formula & space group & case & functional & remark & result \\
\hline
Ca2MgSnN & P4/mmm & - & AM05 & doubtful: it includes the strain energy of another functional's geometry & E_f -0.7 eV per atom \\
Sn4SiGe5 & Cm & - & SevenNet-0 (machine-learned potential) & - & mean atomic volume 28 Å3/atom \\
wurtzite-derived Zn3MoN4 & - & biaxially strained by -3% in the (001) plane & DFT-PBEsol & - & calculated band gap Eg 2.0 eV \\
SrCu3Si2 & P6/mmm & on the lattice of SrPt3Si2 & revTPSS & - & near-Fermi-level density of states (DOS, window half-width ≈ 0.2 eV) 0.430 states/eV per atom \\